compound	space group	functional	remark	excess enthalpy over a mechanical mixture of R3m Sb₄Se₃Te₃ and R3m Sb₄S₃Te₃ [meV/atom]
monoclinic Sb₈Se₅STe₆	No. 8	HSE06+D3(BJ)	doubtful: it includes the strain energy of another functional's geometry	-0.708